Computed values

## Li2MgS4Si (#82)
r2SCAN meta-GGA results
E_f: -1.3 eV/atom